Calculated properties

trigonal Mn2NiO8 (P-3), moments aligned in the same direction; mTASK; magnetic moment: 0.18 μ_B/atom
trigonal Co3Ga2Mn (P-3m1); OFR2; magnetic moment: 0.79 μ_B/atom